Computed values

When diffusion of the pair of substitutional Cl and a vacancy on Si sites along the (114)[1-10] symmetric tilt grain boundary in C11b MoSi2 is calculated with RPBE (remark: not checked against measurements), the E_seg relative to the same defect in bulk MoSi2 (negative = bound) is -3.02 eV.

We ran GGA-PBEsol on diffusion of the interstitial H along the coincidence interface of tetragonal MoSi2(110) with N-terminated TiN(111) (matched at 4:9 surface cells, rotated by 0.1°, TiN strained by 0.9% and 0.6%) (remark: the same calculation in r2SCAN missed its lab check; an idealized interface) and found that its E_seg relative to the same defect in bulk MoSi2 (negative = bound) is -1.32 eV.